Simulation summary

Task: estimate the r²SCAN+rVV10 result for Zn2TeS (P-4m2).
Answer: net spin moment 0.00 μ_B/atom

Q: What does PBEsol give for GaZr₄N₃ (P6₃/mmc)?
A: The net spin moment is 0.00 μ_B/atom.

Q: What does r2SCAN give for KSrVO₄ (potassium strontium vanadate) (P2₁2₁2₁)?
A: The net spin moment is 0.00 μ_B/atom.

Q: What does r2SCAN give for ZnPdPt₂O₆ (Cmmm)?
A: The net spin moment is 0.00 μ_B/atom.

Q: What does r2SCAN give for CeRhAl (Pnma) (remark: the magnetic order is undecided)?
A: The net spin moment is 0.23 μ_B/atom.

Q: What does r²SCAN+rVV10 give for SrLaTa₂O₃N₃ (P1)?
A: The net spin moment is 0.00 μ_B/atom.

Q: What does r²SCANh give for CrAl₃₅As₁₈P₁₈ (Pm) (remark: the magnetic order is undecided)?
A: The net spin moment is 0.04 μ_B/atom.

Q: What does r²SCAN+U give for Ba16Mn7TiO32 (C2/m) (remark: the magnetic order is undecided)?
A: The net spin moment is 0.05 μ_B/atom.

Q: What does r²SCAN+U give for Ca₃Co₁₆VO₃₂ (P1)?
A: The net spin moment is 0.00 μ_B/atom.

Task: estimate the HSE06 result for Ga₄V₂O₉ (P-3c1).
Answer: net spin moment 0.00 μ_B/atom

Task: estimate the r²SCAN+rVV10 result for CuIn₂PS₂ (I-4m2).
Answer: net spin moment 0.00 μ_B/atom

Task: estimate the vdW-DF3-opt2 result for TlSeS2 (P1).
Answer: net spin moment 0.00 μ_B/atom

Q: What does r2SCAN give for Th3P2Te (P-3m1)?
A: The net spin moment is 0.00 μ_B/atom.

Task: estimate the r2SCAN result for Hf₂NbIn (P4/mmm).
Answer: net spin moment 0.00 μ_B/atom

Q: What does HSE06+D3 give for GaSiTe (R-3m)?
A: The net spin moment is 0.00 μ_B/atom.

Q: What does r2SCAN give for Li₅NbO₅ (C2/c)?
A: The net spin moment is 0.00 μ_B/atom.